First-principles data

Compound & Symmetry & Case & Functional & Remark & Result \\
\hline
diamond cubic Si & - & substitutional In complexed with substitutional Sb, charge state 0 & r²SCAN & such values missed their lab check; one k-point can split like atoms by about 0.3 eV; the frozen core may make Si's shifts 10 to 20% too large & average change in silicon 2p binding energy from its perfect-crystal value for 3 atoms 3.1 Å from the defect center (initial-state approximation) -0.45 eV; average change in silicon 2p binding energy from its perfect-crystal value for 3 atoms 3.2 Å from the defect center (initial-state approximation) 0.30 eV; average change in silicon 2p binding energy from its perfect-crystal value for 2 atoms 4.1 Å from the defect center (initial-state approximation) 0.08 eV; average change in silicon 2p binding energy from its perfect-crystal value for 3 atoms 4.8 Å from the defect center (initial-state approximation) -0.09 eV; average change in silicon 2p binding energy from its perfect-crystal value for 3 atoms 5.0 Å from the defect center (initial-state approximation) 0.07 eV; average change in silicon 2p binding energy from its perfect-crystal value for 2 atoms 5.7 Å from the defect center (initial-state approximation) 0.10 eV \\
β-Si3N4 & P63/m & C on N's site next to Si on N's site, charge 0, on the N site with 3 Si at 1.73 Å & r²SCAN & such values missed their lab check; the frozen core may make Si's shifts 10 to 20% too large & Si 2p EB(defective) − EB(pristine) in the initial-state picture for an atom 1.0 Å from the defect centre -3.08 eV; average change in silicon 2p binding energy from its perfect-crystal value for 3 atoms 2.2 Å from the defect center (initial-state approximation) -0.20 eV; average change in silicon 2p binding energy from its perfect-crystal value for 3 atoms 2.6 Å from the defect center (initial-state approximation) -0.75 eV; average change in silicon 2p binding energy from its perfect-crystal value for 3 atoms 4.8 Å from the defect center (initial-state approximation) 0.23 eV \\
α-quartz SiO2 & P3_221 & Ir interstitial, charge state -1 & r²SCAN & such values missed their lab check; the frozen core may make Si's shifts 10 to 20% too large & initial-state ΔEB(Si 2p), defective minus perfect crystal, for a single atom 2.3 Å from the defect centre (lower signed value of 2 site types there) -1.61 eV; initial-state ΔEB(Si 2p) w.r.t. perfect crystal (one atom at r = 2.3 Å from defect center, higher-valued of 2 site types at this r) -1.49 eV; Si 2p EB(defective) − EB(pristine) in the initial-state picture for an atom 3.0 Å from the defect centre -0.14 eV; initial-state ΔEB(Si 2p), defective minus perfect crystal, for a single atom 3.1 Å from the defect centre (lower signed value of 2 site types there) -0.58 eV; initial-state ΔEB(Si 2p) w.r.t. perfect crystal (one atom at r = 3.1 Å from defect center, higher-valued of 2 site types at this r) -0.19 eV \\
4H-SiC & P6_3mc & substitutional P impurity at the C site, 4H phase, q = +1, C lattice site with 4 C–Si distances of 1.89 Å & r²SCAN & such values missed their lab check; the frozen core may make Si's shifts 10 to 20% too large & average change in silicon 2p binding energy from its perfect-crystal value for 4 atoms 2.1 Å from the defect center (initial-state approximation) 0.45 eV; Si 2p EB(defective) − EB(pristine) in the initial-state picture for an atom 3.2 Å from the defect centre 0.55 eV \\